Relaxed structures from a DFT study of Ag at the coincidence interface of Rh(111) with Ti-terminated TiN(111)

They can include metastable forms and reference structures, such as a clean host or a free molecule. Learned potentials proposed many of the starting structures, and made any amorphous part.

A periodic cell (AgN39Rh95Ti52), relaxed in r2SCAN with the first 42 atoms held:
187
Lattice="10.7495 0 0 -5.3747 9.3093 0 5.3747 -3.1031 22.6404" pbc="T T T"
N -0.007 6.211 18.443
N 8.236 -2.382 18.465
N 11.131 -1.672 18.489
N 14.062 -0.972 18.465
N 6.213 -0.243 18.474
N 9.096 0.505 18.489
N 11.999 1.18 18.489
N 4.157 1.887 18.52
N 7.029 2.67 18.52
N 9.928 3.368 18.465
N 2.043 4.051 18.474
N 4.915 4.766 18.52
N 7.847 5.515 18.474
Ti 10.742 0.004 19.644
Ti 12.8 -2.107 19.669
Ti 4.987 -1.451 19.657
Ti 7.885 -0.723 19.669
Ti 2.906 0.68 19.663
Ti 5.868 1.402 19.665
Ti 8.7 2.19 19.663
Ti 11.541 2.843 19.669
Ti 3.639 3.527 19.665
Ti 6.594 4.395 19.665
Ti 9.505 5.058 19.657
Ti 1.61 5.716 19.657
Ti 4.495 6.453 19.663
Rh 3.951 -0.752 21.787
Rh 6.628 -0.761 21.791
Rh 9.431 -0.79 21.755
Rh 12.085 -0.733 21.755
Rh 8.003 1.464 21.804
Rh 10.709 1.537 21.755
Rh 2.626 1.647 21.804
Rh 9.418 3.81 21.787
Rh 1.387 3.95 21.791
Rh 8.087 6.134 21.791
Rh -0.007 6.211 21.763
Rh 5.473 6.212 21.804
Rh 2.733 6.264 21.787
Rh 5.28 1.582 21.918
Rh 6.732 3.795 21.918
Rh 4.089 3.946 21.918
Rh -0.034 1.54 1.418
Rh 8.059 1.532 1.407
Rh 2.659 1.556 1.406
Rh 5.385 1.551 1.405
Rh -1.395 3.873 1.441
Rh 1.294 3.856 1.437
Rh 4.012 3.861 1.402
Rh 6.701 3.894 1.403
Rh 2.702 6.173 1.443
Rh 5.377 6.219 1.411
Rh -2.693 6.251 1.439
Rh 1.375 8.511 1.437
Rh 4.043 8.518 1.42
Rh -4.039 8.562 1.423
Rh -1.335 8.573 1.442
Rh -0.009 6.208 1.477
Rh 1.329 0.773 3.603
Rh 4.026 0.788 3.611
Rh 6.71 0.771 3.608
Rh 9.388 0.766 3.611
Rh -0.029 3.093 3.613
Rh 2.675 3.098 3.605
Rh 5.364 3.098 3.603
Rh 8.036 3.093 3.612
Rh -1.373 5.434 3.615
Rh 1.334 5.417 3.619
Rh 4.036 5.419 3.605
Rh 6.706 5.431 3.606
Rh 2.689 7.744 3.618
Rh -2.696 7.774 3.615
Rh -0.001 7.764 3.623
Rh 5.371 7.755 3.611
Rh 2.674 -0.005 5.801
Rh 5.378 0.001 5.794
Rh 8.061 -0.001 5.8
Rh 10.736 -0.007 5.807
Rh 1.327 2.29 5.768
Rh 4.013 2.318 5.808
Rh 6.709 2.327 5.801
Rh 9.397 2.326 5.812
Rh 2.686 4.642 5.766
Rh -0.039 4.653 5.762
Rh 5.354 4.65 5.796
Rh 8.032 4.66 5.792
Rh -1.363 6.984 5.786
Rh 1.341 6.964 5.795
Rh 4.019 6.97 5.801
Rh 6.693 6.986 5.8
Rh -0.039 6.231 7.936
Rh 4.056 -0.768 7.976
Rh 6.739 -0.783 7.973
Rh 9.394 -0.811 8.013
Rh 12.087 -0.768 8.009
Rh 2.728 1.491 8.004
Rh 10.684 1.491 8.014
Rh 5.385 1.55 7.997
Rh 8.036 1.559 8.009
Ag 1.305 3.815 8.004
Rh 4.056 3.841 7.993
Rh 6.677 3.886 7.994
Rh 9.303 3.889 7.982
Rh 2.686 6.187 7.977
Rh 5.345 6.181 8.003
Rh 8.021 6.23 7.968
Rh -1.385 5.494 10.136
Rh 0.067 7.716 10.144
Rh 1.252 5.34 10.203
Rh 4.105 0.743 10.272
Rh 6.769 0.739 10.27
Rh 9.38 0.717 10.307
Rh 1.292 0.792 10.295
Rh 2.635 3.029 10.318
Rh 5.356 3.093 10.304
Rh 10.595 3.075 10.306
Rh 7.997 3.161 10.269
Rh 3.958 5.352 10.258
Rh 6.679 5.494 10.27
Rh 2.718 7.652 10.266
Rh -2.655 7.836 10.25
Rh 5.389 7.768 10.304
Ti 4.872 -1.384 12.395
Ti 7.833 -0.667 12.399
Ti 10.744 0.005 12.413
Ti 2.852 0.74 12.389
Ti 5.752 1.464 12.406
Ti 8.69 2.12 12.39
Ti 0.866 2.877 12.403
Ti 3.751 3.603 12.409
Ti 6.607 4.261 12.404
Ti 9.522 4.937 12.4
Ti 1.72 5.803 12.403
Ti 4.571 6.473 12.387
Ti 7.41 7.131 12.395
N 0.446 4.559 13.55
N -1.668 6.656 13.538
N 1.204 7.44 13.545
N 9.489 -1.17 13.568
N 12.391 -0.492 13.567
N 4.523 0.258 13.586
N 7.426 0.984 13.593
N 10.357 1.684 13.571
N 2.5 2.395 13.602
N 5.371 3.11 13.62
N 8.268 3.808 13.582
N 3.318 5.27 13.59
N 6.184 5.952 13.593
Ti -0.008 6.216 14.749
Ti 11.146 -1.671 14.789
Ti 3.291 -0.957 14.773
Ti 6.189 -0.221 14.775
Ti 9.091 0.498 14.794
Ti 11.995 1.191 14.794
Ti 4.136 1.91 14.789
Ti 7.028 2.642 14.788
Ti 9.929 3.346 14.779
Ti 2.072 4.069 14.778
Ti 4.949 4.778 14.788
Ti 7.846 5.487 14.773
Ti 2.888 6.945 14.778
N 12.804 -2.151 16.024
N 4.952 -1.427 16.015
N 7.844 -0.699 16.026
N 10.744 0.005 16.029
N 2.893 0.712 16.035
N 5.785 1.442 16.047
N 8.683 2.163 16.035
N 11.582 2.869 16.027
N 3.717 3.583 16.048
N 6.606 4.304 16.046
N 9.506 5.019 16.015
N 1.646 5.74 16.016
N 4.531 6.452 16.035
Ti 6.603 -1.898 17.274
Ti 9.492 -1.18 17.266
Ti 12.396 -0.486 17.268
Ti 4.547 0.236 17.287
Ti 7.446 0.971 17.286
Ti 10.341 1.683 17.268
Ti 2.477 2.379 17.285
Ti 5.369 3.109 17.316
Ti 8.265 3.835 17.287
Ti 0.415 4.544 17.274
Ti 3.291 5.254 17.288
Ti 6.182 5.977 17.284
Ti 9.086 6.68 17.273

A periodic cell (AgN39Rh95Ti52), relaxed in r2SCAN with the first 42 atoms held:
187
Lattice="10.7495 0 0 -5.3747 9.3093 0 5.3747 -3.1031 22.6404" pbc="T T T"
N -0.007 6.211 18.443
N 8.236 -2.382 18.465
N 11.131 -1.672 18.489
N 14.062 -0.972 18.465
N 6.213 -0.243 18.474
N 9.096 0.505 18.489
N 11.999 1.18 18.489
N 4.157 1.887 18.52
N 7.029 2.67 18.52
N 9.928 3.368 18.465
N 2.043 4.051 18.474
N 4.915 4.766 18.52
N 7.847 5.515 18.474
Ti 10.742 0.004 19.644
Ti 12.8 -2.107 19.669
Ti 4.987 -1.451 19.657
Ti 7.885 -0.723 19.669
Ti 2.906 0.68 19.663
Ti 5.868 1.402 19.665
Ti 8.7 2.19 19.663
Ti 11.541 2.843 19.669
Ti 3.639 3.527 19.665
Ti 6.594 4.395 19.665
Ti 9.505 5.058 19.657
Ti 1.61 5.716 19.657
Ti 4.495 6.453 19.663
Rh 3.951 -0.752 21.787
Rh 6.628 -0.761 21.791
Rh 9.431 -0.79 21.755
Rh 12.085 -0.733 21.755
Rh 8.003 1.464 21.804
Rh 10.709 1.537 21.755
Rh 2.626 1.647 21.804
Rh 9.418 3.81 21.787
Rh 1.387 3.95 21.791
Rh 8.087 6.134 21.791
Rh -0.007 6.211 21.763
Rh 5.473 6.212 21.804
Rh 2.733 6.264 21.787
Rh 5.28 1.582 21.918
Rh 6.732 3.795 21.918
Rh 4.089 3.946 21.918
Rh -0.029 1.548 1.423
Rh 8.061 1.538 1.407
Rh 2.663 1.563 1.407
Rh 5.388 1.558 1.405
Rh -1.392 3.879 1.441
Rh 1.299 3.862 1.435
Rh 4.015 3.868 1.405
Rh 6.704 3.901 1.405
Rh 2.707 6.178 1.442
Rh 5.383 6.226 1.407
Rh -2.693 6.257 1.434
Rh 1.378 8.517 1.435
Rh 4.046 8.523 1.423
Rh -4.032 8.566 1.423
Rh -1.333 8.58 1.441
Rh -0.006 6.212 1.479
Rh 1.335 0.791 3.609
Rh 4.031 0.799 3.611
Rh 6.714 0.782 3.61
Rh 9.396 0.775 3.61
Rh -0.023 3.096 3.61
Rh 2.681 3.109 3.611
Rh 5.369 3.11 3.603
Rh 8.04 3.106 3.612
Rh -1.36 5.439 3.619
Rh 1.342 5.427 3.62
Rh 4.038 5.425 3.612
Rh 6.712 5.439 3.61
Rh -2.696 7.787 3.61
Rh 0.003 7.773 3.619
Rh 2.704 7.756 3.61
Rh 5.379 7.765 3.61
Rh 2.682 0.01 5.802
Rh 5.385 0.007 5.803
Rh 8.072 0.011 5.8
Rh 10.744 0.007 5.809
Rh 1.332 2.319 5.801
Rh 4.03 2.328 5.801
Rh 6.715 2.343 5.801
Rh 9.398 2.335 5.802
Rh -0.012 4.63 5.756
Rh 2.673 4.648 5.802
Rh 5.361 4.66 5.8
Rh 8.049 4.678 5.803
Rh -1.375 7.012 5.756
Rh 1.37 7.001 5.756
Rh 4.028 6.988 5.802
Rh 6.702 7.001 5.8
Ag -0.005 6.216 7.937
Rh 9.41 -0.785 8.01
Rh 12.098 -0.75 8.012
Rh 4.04 -0.703 7.98
Rh 6.77 -0.716 7.977
Rh 2.701 1.553 8.007
Rh 5.395 1.574 7.998
Rh 8.053 1.58 8.007
Rh 10.724 1.56 8.011
Rh 1.354 3.813 7.977
Rh 4.025 3.858 7.997
Rh 6.689 3.903 7.997
Rh 9.338 3.868 7.979
Rh 2.732 6.169 7.979
Rh 5.356 6.201 8.007
Rh 7.986 6.239 7.978
Rh -0.102 3.119 10.25
Rh 1.28 5.379 10.172
Rh -1.366 5.53 10.18
Rh 0.085 7.745 10.178
Rh 2.731 7.678 10.249
Rh 9.405 0.749 10.304
Rh 1.307 0.803 10.304
Rh 4.108 0.777 10.273
Rh 6.791 0.778 10.279
Rh 2.64 3.052 10.279
Rh 5.372 3.111 10.297
Rh 8.027 3.188 10.272
Rh 3.983 5.374 10.272
Rh 6.687 5.508 10.281
Rh 5.402 7.787 10.304
Rh -2.637 7.852 10.252
Ti 4.87 -1.391 12.4
Ti 7.826 -0.673 12.397
Ti 10.74 0.002 12.414
Ti 2.849 0.733 12.391
Ti 5.747 1.459 12.406
Ti 8.68 2.112 12.39
Ti 0.861 2.865 12.398
Ti 3.75 3.602 12.405
Ti 6.605 4.261 12.406
Ti 9.507 4.924 12.399
Ti 1.72 5.785 12.399
Ti 4.57 6.473 12.393
Ti 7.41 7.129 12.398
N 0.441 4.55 13.542
N -1.672 6.649 13.544
N 1.204 7.429 13.543
N 9.483 -1.172 13.568
N 12.388 -0.496 13.569
N 4.521 0.253 13.588
N 7.42 0.979 13.596
N 10.352 1.68 13.569
N 2.497 2.391 13.595
N 5.366 3.106 13.618
N 8.26 3.8 13.59
N 3.317 5.266 13.588
N 6.182 5.95 13.595
Ti -0.01 6.209 14.745
Ti 11.144 -1.673 14.792
Ti 3.288 -0.96 14.778
Ti 6.187 -0.227 14.775
Ti 9.088 0.494 14.791
Ti 11.992 1.19 14.792
Ti 4.132 1.908 14.788
Ti 7.022 2.637 14.789
Ti 9.926 3.341 14.777
Ti 2.069 4.064 14.775
Ti 4.945 4.775 14.788
Ti 7.843 5.483 14.777
Ti 2.884 6.94 14.777
N 12.801 -2.153 16.026
N 4.951 -1.431 16.016
N 7.843 -0.702 16.025
N 10.742 0.004 16.03
N 2.89 0.71 16.035
N 5.782 1.439 16.047
N 8.681 2.16 16.036
N 11.58 2.867 16.025
N 3.715 3.581 16.047
N 6.604 4.301 16.047
N 9.505 5.016 16.015
N 1.645 5.736 16.015
N 4.529 6.45 16.035
Ti 6.601 -1.899 17.274
Ti 9.491 -1.181 17.267
Ti 12.395 -0.487 17.268
Ti 4.547 0.236 17.288
Ti 7.445 0.969 17.285
Ti 10.34 1.682 17.268
Ti 2.476 2.378 17.284
Ti 5.368 3.108 17.316
Ti 8.264 3.834 17.287
Ti 0.415 4.543 17.274
Ti 3.29 5.253 17.288
Ti 6.181 5.976 17.285
Ti 9.086 6.679 17.273

A periodic cell (AgN39Rh95Ti52), relaxed in r2SCAN with the first 42 atoms held:
187
Lattice="10.7495 0 0 -5.3747 9.3093 0 5.3747 -3.1031 22.6404" pbc="T T T"
N -0.007 6.211 18.443
N 8.236 -2.382 18.465
N 11.131 -1.672 18.489
N 14.062 -0.972 18.465
N 6.213 -0.243 18.474
N 9.096 0.505 18.489
N 11.999 1.18 18.489
N 4.157 1.887 18.52
N 7.029 2.67 18.52
N 9.928 3.368 18.465
N 2.043 4.051 18.474
N 4.915 4.766 18.52
N 7.847 5.515 18.474
Ti 10.742 0.004 19.644
Ti 12.8 -2.107 19.669
Ti 4.987 -1.451 19.657
Ti 7.885 -0.723 19.669
Ti 2.906 0.68 19.663
Ti 5.868 1.402 19.665
Ti 8.7 2.19 19.663
Ti 11.541 2.843 19.669
Ti 3.639 3.527 19.665
Ti 6.594 4.395 19.665
Ti 9.505 5.058 19.657
Ti 1.61 5.716 19.657
Ti 4.495 6.453 19.663
Rh 3.951 -0.752 21.787
Rh 6.628 -0.761 21.791
Rh 9.431 -0.79 21.755
Rh 12.085 -0.733 21.755
Rh 8.003 1.464 21.804
Rh 10.709 1.537 21.755
Rh 2.626 1.647 21.804
Rh 9.418 3.81 21.787
Rh 1.387 3.95 21.791
Rh 8.087 6.134 21.791
Rh -0.007 6.211 21.763
Rh 5.473 6.212 21.804
Rh 2.733 6.264 21.787
Rh 5.28 1.582 21.918
Rh 6.732 3.795 21.918
Rh 4.089 3.946 21.918
Rh -0.029 1.546 1.419
Rh 8.065 1.539 1.406
Rh 2.663 1.563 1.407
Rh 5.39 1.557 1.403
Rh -1.39 3.878 1.439
Rh 1.298 3.863 1.436
Rh 4.017 3.869 1.404
Rh 6.706 3.902 1.403
Rh 2.708 6.179 1.444
Rh 5.384 6.227 1.407
Rh -2.691 6.257 1.435
Rh 1.38 8.516 1.436
Rh 4.049 8.524 1.42
Rh -4.033 8.566 1.42
Rh -1.332 8.578 1.442
Rh -0.004 6.211 1.478
Rh 1.336 0.789 3.607
Rh 4.032 0.797 3.608
Rh 6.719 0.78 3.604
Rh 9.398 0.775 3.607
Rh -0.019 3.103 3.616
Rh 2.682 3.109 3.606
Rh 5.371 3.111 3.6
Rh 8.045 3.106 3.608
Rh -1.358 5.442 3.621
Rh 1.345 5.427 3.622
Rh 4.039 5.428 3.611
Rh 6.712 5.442 3.606
Rh -2.69 7.782 3.611
Rh 0.007 7.773 3.619
Rh 2.7 7.754 3.616
Rh 5.379 7.765 3.61
Rh 2.686 0.01 5.795
Rh 5.39 0.015 5.79
Rh 8.075 0.012 5.801
Rh 10.745 0.007 5.807
Rh 1.332 2.324 5.79
Rh 4.032 2.328 5.797
Rh 6.724 2.344 5.79
Rh 9.399 2.337 5.798
Rh 2.684 4.646 5.795
Rh -0.012 4.655 5.784
Rh 5.364 4.662 5.801
Rh 8.045 4.671 5.789
Rh -1.349 6.995 5.778
Rh 1.354 6.988 5.789
Rh 4.031 6.987 5.803
Rh 6.705 7 5.8
Rh 4.066 -0.777 7.936
Rh -0.002 6.21 7.928
Rh 6.75 -0.756 7.977
Rh 9.412 -0.782 8.008
Rh 12.103 -0.749 8.012
Rh 2.677 1.565 7.97
Rh 5.412 1.575 7.959
Rh 8.056 1.584 8.002
Rh 10.727 1.561 8.006
Rh 1.321 3.854 7.962
Rh 4.028 3.854 7.996
Rh 6.697 3.901 7.986
Rh 9.364 3.91 7.976
Rh 2.688 6.172 7.973
Rh 5.359 6.2 8.004
Rh 8.037 6.244 7.963
Rh 1.288 5.381 10.131
Rh -1.355 5.534 10.138
Ag 4.127 0.791 10.205
Rh 0.116 7.715 10.163
Rh -2.655 7.828 10.238
Rh 1.298 0.806 10.309
Rh 6.84 0.764 10.278
Rh 9.421 0.75 10.312
Rh -0.098 3.113 10.251
Rh 2.619 3.087 10.271
Rh 5.395 3.154 10.305
Rh 8.034 3.192 10.266
Rh 3.983 5.377 10.263
Rh 6.709 5.511 10.274
Rh 2.751 7.681 10.252
Rh 5.412 7.786 10.307
Ti 4.872 -1.417 12.401
Ti 7.826 -0.677 12.399
Ti 10.727 0.003 12.421
Ti 2.796 0.724 12.447
Ti 5.789 1.471 12.417
Ti 8.683 2.12 12.391
Ti 0.856 2.861 12.4
Ti 3.753 3.603 12.401
Ti 6.61 4.264 12.413
Ti 9.511 4.924 12.392
Ti 1.717 5.786 12.395
Ti 4.565 6.474 12.392
Ti 7.402 7.129 12.4
N 0.442 4.549 13.54
N -1.676 6.646 13.543
N 1.205 7.425 13.546
N 9.48 -1.174 13.575
N 12.38 -0.495 13.578
N 4.524 0.255 13.55
N 7.425 0.98 13.602
N 10.346 1.681 13.577
N 2.495 2.393 13.598
N 5.367 3.109 13.621
N 8.263 3.804 13.59
N 3.314 5.266 13.587
N 6.179 5.952 13.597
Ti -0.01 6.206 14.746
Ti 11.145 -1.668 14.793
Ti 3.295 -0.958 14.774
Ti 6.174 -0.226 14.765
Ti 9.083 0.495 14.796
Ti 11.985 1.192 14.804
Ti 4.134 1.904 14.785
Ti 7.025 2.641 14.794
Ti 9.925 3.345 14.778
Ti 2.069 4.059 14.772
Ti 4.945 4.776 14.788
Ti 7.844 5.486 14.777
Ti 2.882 6.938 14.78
N 12.802 -2.152 16.026
N 4.95 -1.432 16.015
N 7.84 -0.702 16.025
N 10.738 0.004 16.035
N 2.891 0.71 16.035
N 5.782 1.439 16.045
N 8.681 2.162 16.038
N 11.578 2.87 16.029
N 3.714 3.58 16.045
N 6.603 4.302 16.048
N 9.504 5.017 16.016
N 1.644 5.735 16.014
N 4.528 6.45 16.035
Ti 6.602 -1.898 17.273
Ti 9.492 -1.182 17.271
Ti 12.395 -0.488 17.269
Ti 4.547 0.235 17.288
Ti 7.444 0.969 17.285
Ti 10.339 1.682 17.269
Ti 2.477 2.378 17.285
Ti 5.367 3.108 17.316
Ti 8.264 3.835 17.288
Ti 0.415 4.542 17.274
Ti 3.289 5.253 17.288
Ti 6.179 5.974 17.286
Ti 9.086 6.679 17.273

A slab (AgN39Rh96Ti52, net moment 10 μB), relaxed in r2SCAN with the first 42 atoms held:
188
Lattice="10.7495 0 0 -5.3747 9.3093 0 0 0 33.36" pbc="T T F"
N -0.822 3.368 12.535
N 2.042 4.051 12.544
N -2.903 5.515 12.544
N -0.008 6.21 12.513
N 2.861 6.926 12.535
N -2.062 8.337 12.535
N 0.837 9.066 12.544
N 9.095 0.505 12.559
N 1.25 1.18 12.559
N 4.157 1.887 12.59
N 7.029 2.67 12.59
N 4.915 4.766 12.59
N 5.756 7.637 12.559
Ti 10.742 0.004 13.714
Ti 2.906 0.68 13.732
Ti 5.868 1.401 13.734
Ti 8.7 2.19 13.732
Ti 0.792 2.842 13.739
Ti 3.639 3.526 13.734
Ti 6.594 4.394 13.734
Ti -1.244 5.057 13.727
Ti 1.609 5.716 13.727
Ti 4.495 6.453 13.732
Ti -3.324 7.202 13.739
Ti -0.388 7.858 13.727
Ti 2.509 8.586 13.739
Rh -0.04 1.537 15.825
Rh -0.008 6.21 15.833
Rh 4.056 8.519 15.825
Rh -4.039 8.576 15.825
Rh 8.003 1.464 15.874
Rh 2.625 1.646 15.874
Rh -1.332 3.81 15.857
Rh 1.386 3.95 15.861
Rh -2.662 6.133 15.861
Rh 5.472 6.212 15.874
Rh 2.733 6.264 15.857
Rh 1.253 8.548 15.861
Rh -1.425 8.557 15.857
Rh 5.28 1.582 15.988
Rh 6.731 3.795 15.988
Rh 4.089 3.945 15.988
Ag 7.015 2.631 4.381
Ti 10.741 0.003 6.498
Ti 2.885 0.722 6.502
Ti 5.77 1.428 6.529
Ti 8.686 2.149 6.524
Ti 0.819 2.872 6.499
Ti 3.715 3.585 6.499
Ti 6.602 4.313 6.528
Ti -1.25 5.014 6.495
Ti 1.647 5.733 6.499
Ti 4.538 6.448 6.5
Ti -3.317 7.166 6.501
Ti -0.42 7.881 6.5
Ti 2.471 8.601 6.494
N 4.533 0.236 7.638
N 7.435 0.961 7.63
N -0.409 1.673 7.634
N 2.474 2.391 7.63
N 5.365 3.108 7.633
N 8.261 3.825 7.63
N 0.406 4.54 7.627
N 3.299 5.253 7.63
N 6.188 5.981 7.638
N -1.662 6.688 7.627
N 1.235 7.405 7.626
N 4.124 8.12 7.627
N -3.729 8.835 7.631
Ti 9.088 0.483 8.844
Ti 1.233 1.198 8.84
Ti -0.836 3.349 8.844
Ti 2.059 4.058 8.84
Ti -2.904 5.497 8.845
Ti -0.007 6.211 8.835
Ti 2.886 6.924 8.84
Ti 5.778 7.64 8.841
Ti -2.071 8.361 8.842
Ti 0.824 9.075 8.844
Ti 4.13 1.915 8.854
Ti 7.02 2.634 8.856
Ti 4.95 4.776 8.852
N 10.742 0.004 10.096
N 2.889 0.715 10.098
N 5.782 1.44 10.107
N 8.678 2.158 10.099
N 0.826 2.866 10.092
N 3.714 3.581 10.105
N 6.602 4.302 10.107
N -1.249 5.017 10.088
N 1.647 5.733 10.087
N 4.533 6.45 10.098
N -3.321 7.163 10.093
N -0.422 7.881 10.088
N 2.472 8.604 10.092
Ti -0.411 1.681 11.343
Ti 4.116 8.127 11.342
Ti -3.729 8.825 11.342
Ti 4.551 0.237 11.36
Ti 7.446 0.971 11.36
Ti 2.478 2.375 11.358
Ti 5.367 3.108 11.387
Ti 8.26 3.836 11.361
Ti 0.413 4.54 11.35
Ti 3.289 5.248 11.359
Ti 6.177 5.977 11.359
Ti -1.665 6.681 11.351
Ti 1.229 7.411 11.35
Rh 1.329 0.796 18.114
Rh 6.672 0.759 18.148
Rh 9.39 0.765 18.114
Rh 0.009 3.123 18.119
Rh 2.682 3.154 18.148
Rh -1.328 5.418 18.137
Rh 6.751 5.411 18.148
Rh 1.34 5.463 18.137
Rh -2.689 7.741 18.119
Rh -0.032 7.752 18.137
Rh 2.659 7.769 18.119
Rh 5.386 7.762 18.114
Rh 3.984 0.775 18.155
Rh 5.368 3.108 18.191
Rh 8.081 3.075 18.154
Rh 4.04 5.474 18.155
Rh 2.666 0 20.32
Rh 5.35 0.003 20.332
Rh 8.053 0.007 20.318
Rh 10.743 0.005 20.309
Rh -1.338 2.321 20.32
Rh 1.341 2.333 20.318
Rh 4.016 2.336 20.34
Rh 6.713 2.323 20.34
Rh 8.067 4.644 20.332
Rh 0.004 4.656 20.323
Rh 2.689 4.676 20.331
Rh 5.376 4.665 20.34
Rh -1.357 6.979 20.323
Rh 1.335 6.997 20.323
Rh 4.029 7.003 20.32
Rh 6.712 6.983 20.318
Rh -0.002 1.554 22.526
Rh 2.679 1.553 22.529
Rh 5.369 1.554 22.532
Rh 8.063 1.554 22.529
Rh -1.343 3.881 22.524
Rh 1.34 3.884 22.523
Rh 4.026 3.886 22.532
Rh 6.717 3.883 22.532
Rh -2.691 6.21 22.523
Rh -0.004 6.211 22.52
Rh 2.683 6.216 22.524
Rh 5.371 6.216 22.529
Rh -4.038 8.537 22.526
Rh -1.352 8.536 22.524
Rh 1.339 8.538 22.523
Rh 4.028 8.541 22.526
Rh 1.337 0.779 24.71
Rh 4.023 0.78 24.706
Rh 6.712 0.78 24.705
Rh 9.401 0.78 24.709
Rh -0.004 3.107 24.705
Rh 2.68 3.108 24.705
Rh 5.369 3.108 24.707
Rh 8.058 3.107 24.706
Rh -1.349 5.434 24.703
Rh 1.338 5.437 24.703
Rh 4.025 5.438 24.706
Rh 6.713 5.436 24.705
Rh -2.695 7.761 24.706
Rh -0.008 7.762 24.703
Rh 2.68 7.765 24.705
Rh 5.368 7.764 24.71
Rh -0.002 0.005 26.864
Rh 2.686 0.003 26.862
Rh 5.372 0.004 26.859
Rh 8.059 0.007 26.862
Rh -1.344 2.333 26.861
Rh 1.344 2.332 26.862
Rh 4.03 2.331 26.861
Rh 6.717 2.333 26.861
Rh -2.689 4.659 26.859
Rh -0.001 4.66 26.858
Rh 2.685 4.66 26.859
Rh 5.372 4.659 26.861
Rh -1.346 6.985 26.858
Rh 1.341 6.987 26.858
Rh 4.028 6.987 26.862
Rh 6.715 6.985 26.861
